Simulation summary

HSE12 run on ZnRh3 (space group P4/mmm) finished: volume = 13 Å³/atom
PET-MAD-S 1.6 (machine-learned potential) run on CPb3 (space group P3m1) finished: volume = 27 Å³/atom
MACE-MPA-0 (machine-learned potential) run on Hg2Cd3Se4Te (space group Cm) finished: volume = 32 Å³/atom
optB88-vdW run on CdMg2Cu2 (space group I4/mmm) finished: volume = 19 Å³/atom